Task: estimate the GGA-PBEsol result for Hf substituting for Ta in TaVRh6 in P4/mmm (1 in 4).
Answer: substitution energy E_sub -0.5 eV

Q: What does GGA-PBEsol give for Si substituting for C in Zr3AlC2 MAX phase in P63/mmc (1 in 16)?
A: The substitution energy E_sub is 2.6 eV.

Task: estimate the PET-OMat-S (machine-learned potential) result for a Zr-for-Sr substitution in SrRuO3 (monostrontium ruthenate) in No. 140 (1 in 8).
Answer: substitution energy E_sub -0.9 eV

Q: What does GAM give for Sc substituting for Cu in Cu2ZnSnSe4 in I-42m (1 in 10) (remark: doubtful: it includes the strain energy of another functional's geometry)?
A: The substitution energy E_sub is -1.1 eV.